DFT results

Q: What does B3LYP-D4/C-PCM give for the third transition state in the aqueous cleavage of the Si-Si bond of SiF3-SiH3 (a cluster model of silicon) by OH⁻ (3 further explicit waters, etchant at 1 mol/L, associative path; at this point: Si-Si breaks)?
A: The Si–Si(leaving group) distance is 3.306 Å and the imag. freq. (abs. value) is 133 cm⁻¹.

Task: estimate the GGA-PBEsol result for the Al vacancy on Al/V-terminated D022 Al3V(112) (ideal cut) (remark: the same calculation in r2SCAN missed its lab check on pure metals' adatoms; its lowest form is V vacancy plus V on Al's site; uses lower magnetic states in which it wasn't relaxed; this ideal face wouldn't be stable in equilibrium).
Answer: activation energy for migration along [11-1] 1.59 eV, activation energy Q for [11-1] diffusion, formation plus migration, at exact stoichiometry and 300 °C 2.80 eV, saddle-point energy for migration along [11-1] relative to the path's lowest metastable state 1.03 eV, diffusion barrier E_m perpendicular to [11-1] 1.35 eV, activation energy for diffusion perpendicular to [11-1] (formation + migration), stoichiometric crystal at 300 °C 2.55 eV and E_TS − E(lowest metastable state) on the migration path across [11-1] 0.78 eV

Task: estimate the HSE result for Nb-for-B substitution in a suspended h-BN monolayer (remark: depends on the cell's size; not checked against measurements).
Answer: formation energy of the neutral defect with respect to body-centered cubic niobium and α-boron 5.95 eV

Task: estimate the r²SCAN result for an O atom (bonded to 2 In, 1 Ga and 1 Zn; 3.63 Å from the defect) at interstitial H (charge -1; as a hydroxyl; nearest metals Ga at 2.4 Å, In at 2.6 Å, Zn at 2.7 Å, In at 2.7 Å and In at 2.9 Å) in a-InGaZnO (In:Ga:Zn = 3:1:2) (remark: not checked against measurements; a learned potential made the glass; metals trap two of the electrons, and in HSE06 such forms are almost never as stable as charge +1; includes a lasting rearrangement of the glass; without the cell's charged background, about 0.2 eV higher per unit of positive charge; with the core hole its sign may differ).
Answer: ΔE_B(O 1s, initial state) with respect to the pristine-film O average -0.19 eV and initial-state O 1s core-level binding energy shift relative to the same atom in the defect-free structure 0.09 eV

Task: estimate the r²SCAN result for a Ga atom (bonded to 4 O; 3.87 Å from the defect) at an O vacancy (charge 0; the missing O was bonded to 1 In and 2 Ga; nearest metals Ga at 1.4 Å, In at 1.7 Å, Ga at 2.9 Å, Zn at 3.3 Å and Ga at 3.4 Å) in a-InGaZnO (In:Ga:Zn = 1:2:1) (remark: not checked against measurements; a learned potential made the glass; with the core hole its sign may differ).
Answer: ΔE_B(Ga 1s, initial state) with respect to the pristine-film Ga average -0.10 eV and initial-state Ga 1s core-level binding energy shift relative to the same atom in the defect-free structure 0.06 eV

Task: estimate the r2SCAN+rVV10//rev-vdW-DF2 result for the reaction Ru(C6H6)(chd)* → Ru(cyclo[CH2CHCHCHCHCH])(C6H6)* + H* on Ru(0001) precovered with 3.8 NH per nm² (1.59 nm² cell, chd: 1,3-cyclohexadiene) (remark: the same calculation in rev-vdW-DF2 missed its lab check on clean surfaces' barriers).
Answer: forward barrier E_a,fwd, referenced to the adsorbed reactant 1.29 eV and transition-state energy relative to that on the clean surface, both referenced to the gas phase 0.60 eV

Task: estimate the r2SCAN on HSE06 geometries result for an O vacancy (V_O) in hafnon (HfSiO4) (charge +1, spin 1/2, about Cs symmetry, nucleus: Si with 3 O at 1.61 Å, with the most spin) (remark: this charge is never the stable one).
Answer: net spin within the atom's Voronoi cell 0.527 electrons

Q: What does r²SCAN give for InGaZnO4 (R3m) containing 3.1×10²¹ cm⁻³ of W_In defects (25% of In sites) (Ga and Zn on separate crystal planes, periodically arranged neutral dopants, cell fixed to the undoped r2SCAN one, spin-orbit interaction omitted) (remark: not checked against measurements; dopant states pin the Fermi level, so the carrier count is an estimate)?
A: The rms electron–defect scattering matrix element of the dopant multiplied by supercell volume Ω, for q = 1.12 Å⁻¹ at 2.69 eV from the conduction band edge is 24 eV Å³.